Crystal	System	Functional	Remark	Result
ruthenium (0001) bearing a complete H adlayer in the fcc positions	C atom (in CHOS; bonded to H, O and S) of reacted COS (turned into CHOS (with H from the slab, on Ru)), at a coverage of 0.99/nm²	PBEsol ΔSCF on r2SCAN+rVV10 geometries	not checked against measurements; other products may be lower	XPS chemical shift of C 1s vs. C bonded to O and S in the free COS molecule, corrected by adding the adsorbate-free surface's work function -4.14 eV
(101) surface of α-cristobalite SiO₂ with a single-silanol density of 4.9 nm⁻²	C atom (in C7H13N2Zr; bonded to H, 2 C and Zr; one of 5 alike) of the adsorbed product of the step O-Zr(C5H5)(NMe2)2* + NH3 → O-Zr(C5H5)(NH2)(NMe2)* + HNMe2 (earlier: ZrCp(NMe2)3 binds at O-H and loses NMe2 as HNMe2), at a coverage of 0.61/nm²	r2SCAN ΔSCF on r2SCAN+rVV10 geometries	not checked against measurements; the product may have lower forms	core-level C 1s binding-energy shift (relative to C bonded to H, 2 C and Zr in gaseous ZrCp(NMe2)3) 0.39 eV; initial-state part of the C 1s shift (relative to C bonded to H, 2 C and Zr in gaseous ZrCp(NMe2)3) 0.82 eV; final-state (screening) part of the C 1s shift (relative to C bonded to H, 2 C and Zr in gaseous ZrCp(NMe2)3) -0.43 eV
clean (0001) face of Al₂O₃ in the alpha phase	C atom (bonded to H and 2 C, and to Al of the surface) of intact adsorbed benzene, at a coverage of 0.73/nm²	r2SCAN ΔSCF on r2SCAN+rVV10 geometries	not checked against measurements	core-level C 1s binding-energy shift (relative to C bonded to H and 2 C in gaseous C6H6) 0.25 eV; initial-state part of the C 1s shift (relative to C bonded to H and 2 C in gaseous C6H6) 1.12 eV; final-state (screening) part of the C 1s shift (relative to C bonded to H and 2 C in gaseous C6H6) -0.87 eV
HfO₂(-111) (monoclinic, hydroxylated, 2.3 terminal OH nm⁻² + 2.3 bridging OH nm⁻²)	C atom (in C8H11O2Si; bonded to 3 H and O; one of 2 alike) of the adsorbed product of the step O-H* + SiPh(OMe)3 → O-SiPh(OMe)2* + MeOH, at a coverage of 0.76/nm²	HSE06 ΔSCF on r2SCAN+rVV10 geometries	not checked against measurements; the product may have lower forms	core-level C 1s binding-energy shift (relative to C bonded to 3 H and O in gaseous SiPh(OMe)3) -1.16 eV